Simulation summary

Ca3ZrO5 [#62]
functional: r²SCAN
magnetization M: 0.00 μB/atom

YCo3Ti2N4 [#12]
functional: r²SCAN
crystal density: 6.24 g/cm³
ΔE vs. competing phases: 108 meV/atom
density of states at the Fermi level: 0.33 per eV per atom

Ti2RuO [#187]
functional: r²SCAN
formation energy from the elements: -1.47 eV atom⁻¹

L12 Fe3Ge, (211)-oriented surface
functional: r2SCAN+rVV10
work function Φ: 4.53 eV